DFT results

copper disulfide in Pnnm, ion: Cu, by: vacancy, directions: 1 | a learned potential (on structures that it relaxed and DFT didn't) | ML-potential V_Cu hopping barrier E_mig for the easiest percolating pathway: 1.06 eV